DFT results

Calculations on the tantalum tungsten molybdenum phosphide TaWMoP3 (space group Pmm2, No. 25) with SOGGA yield a mean density of states in a window of roughly ±0.4 eV centred on EF of 0.370 states/eV per atom.
With DFT-PBEsol, we obtain for substitutional sulfur on the nitrogen site (SN) (3-fold site) in a sheet of tungsten nitride W2N3 (1 out of 21) a mean density of states in a window of roughly ±0.4 eV centred on EF of 0.341 states/eV per atom.
Calculations on the Ti-Mo-Ni compound Ti3MoNi2 (space group P4/mmm, No. 123) with DFT (LDA) yield a mean density of states in a window of roughly ±0.4 eV centred on EF of 1.108 states/eV per atom.
Calculations on a neutral Te vacancy (next to 3 In) in AgIn2Te3I (space group P1) (28-atom cell) with DFT-PBEsol yield an avg. 1NN radial relaxation around the defect (+ outward, − inward) of -0.553 Å and a maximum displacement of a host atom from its unrelaxed position of 1.034 Å.
Calculations on Zr2AsN (space group P4/mmm, No. 123) with DFT-PBEsol yield a formation energy of -0.97 eV per atom.
With DFT-HSE06, we obtain for the magnesium cadmium mercury sulfide MgCd2Hg2S5 (space group Imm2, No. 44) a calculated Eg^dir of 1.526 eV.
Calculations on a slab model of the (110) surface of Pt-Ni-Al compound PtNiAl2 (t ≈ 8 Å, outermost Al atoms replaced with Fe) with DFT-r2SCAN yield a mean density of states in a window of roughly ±0.2 eV centred on EF of 0.723 states/eV per atom, a spin polarization near the Fermi level of -45.07 % and a largest local magnetic moment (spin contribution) of 3.379 μ_B.
Calculations on substitutional palladium on the platinum site (PdPt) (site 2 of 3) in Pt-Cu compound Pt5Cu3 (space group R-3m, No. 166) (5% Pd doping) with DFT-PBEsol yield a mean density of states in a window of roughly ±0.4 eV centred on EF of 0.753 states/eV per atom.